Computed values

Q: What does SevenNet-l3i5 (machine-learned potential) give for Cd3MgSn2O8 [#6] (remark: without LO-TO splitting)?
A: The ω_max(Γ) is 584 cm-1.

Q: What does vdW-DF give for TiCrCo2Sb2 [#160] (uniaxially strained by +0.5% along [11-20])?
A: The net magnetic moment μ is 0.3 μ_B/atom.